We ran PET-OMat-S (machine-learned potential) on Al₆As₂PSb₃ (space group #8) and found that its atomic volume is 26.3 A^3/atom.
When C (space group Fd-3m) (+0.5% biaxial strain in the (001) plane) is calculated with DFT (PBE) (remark: without LO-TO splitting), the ω_max(Γ) is 1283 cm⁻¹. In experiments on unstrained C (diamond, Fd-3m), the highest zone-centre phonon is 1332 cm⁻¹ (single crystal, T2g, Raman).
When Al₃As₂Sb (space group #156) is calculated with DFT (PBEsol), the D_calc is 3.907 g cm⁻³, the average nearest-neighbor distance ⟨d_NN⟩ is 2.493 Å, the a is 4.130 Å, the c-axis length is 10.14 Å and the mean Al-site bond distance (CN = 4) is 2.533 Å.
We ran MACE-MPA-0 (machine-learned potential) on IrPtO4 (space group Pmmm) and found that its atomic volume is 11.2 A^3/atom.
When CoNiAu2Sn4 (space group P2/m) is calculated with DFT (r2SCAN), the a is 5.296 Å, the b-axis length is 4.122 Å, the c-axis length is 7.119 Å, the D_calc is 10.54 g cm⁻³, the average nearest-neighbor distance ⟨d_NN⟩ is 2.619 Å and the β (conventional cell) is 90.07 degrees.
We ran SCAN on ReTiS₂Se₂ (space group #156) (1.5 GPa) and found that its theoretical E_g is 0.00 eV.
We ran SCAN on Sn2Ge5Si (space group R3m) and found that its atomic volume is 25.4 A^3/atom.
When Ca₃MnVO₆ (space group #167) is calculated with PBE+U, the magnetic moment is 0.36 Bohr magnetons per atom.
When a 2D form of MoSeTe is calculated with r2SCAN+rVV10, the WF is 4.75 eV.
We ran PBE+D3(BJ) on ordered SnS₁.₂₅Se₀.₇₅ (space group #156) (ε_biax = -1.5% in the (0001) plane) (remark: doubtful: the gap is so narrow that the bands may be inverted) and found that its CBM effective mass is 0.33 m0.
We ran rev-vdW-DF2 on BaZrO₂ (space group #160) and found that its atomic volume is 20.8 A^3/atom.
We ran PBE+D3(BJ) on MoReS₃Se (space group #156) (ε_biax = -2% in the (0001) plane) and found that its theoretical E_g is 0.00 eV.